When the Rh_Mg defect in MgZn7Se8 in F-43m, cubic (an ordered alloy) is calculated with r²SCAN (remark: the spin is unsure), the local magnetic moment on the Rh atom in charge state 0, within its PAW sphere is 1.88 μ_B and the local magnetic moment on the Rh atom in charge state -1, within its PAW sphere is 1.43 μ_B.